With PET-OMat-S (machine-learned potential), we obtain for ZrGa2-type TiAl2 a formation energy of -0.44 eV/atom. Calculations on ordered MgSe0.5Te0.5 (P3m1) with PBEsol yield a formation energy of -1.00 eV/atom. With PBEsol+D3, we obtain for KInSi2O6 (C2/c) (remark: doubtful: it includes the strain energy of another functional's geometry) a formation energy of -2.48 eV/atom. With r2SCAN, we obtain for SrP4 (P21/c) a formation energy of -0.58 eV/atom. In experiments on AuIn (phase not stated), the formation enthalpy is -0.234 eV/atom (298.15 K). Calculations on AuIn (Pnma) with r2SCAN yield a formation energy of -0.27 eV/atom. With PBEsol, we obtain for TiRuAl (P-62m) a formation energy of -0.54 eV/atom. Calculations on CsZnSbCl6 (P312) with PET-OMat-S (machine-learned potential) yield a formation energy of -1.40 eV/atom. With AM05, we obtain for Ca2AgCuAs2 (P-6m2) a formation energy of -0.74 eV/atom. Calculations on Sn2Cd2STe2Se (Pm) with PET-MAD-S 1.6 (machine-learned potential) (remark: doubtful: it includes the strain energy of another functional's geometry) yield a formation energy of -0.41 eV/atom. With PBEsol, we obtain for WMo2Pt (P4_2/mmc) a formation energy of -0.10 eV/atom. Calculations on Hg5S2SeTe2 (R3m) with PET-OMat-S (machine-learned potential) yield a formation energy of -0.12 eV/atom. Calculations on VHf2S3Se3 (P3m1) with PBEsol (remark: doubtful: it includes the strain energy of another functional's geometry) yield a formation energy of -1.26 eV/atom. With mBEEF, we obtain for CuPtSb (F-43m) a formation energy of -0.38 eV/atom. With r2SCAN, we obtain for Cd4MgSe2Te3 (Imm2) a formation energy of -0.73 eV/atom. Calculations on HfZrSn2Se8 (P-1) with r²SCAN+D3(BJ) yield a formation energy of -0.94 eV/atom. Calculations on SnGeSi6 (Cm) with MACE-MPA-0 (machine-learned potential) yield a formation energy of 0.06 eV/atom.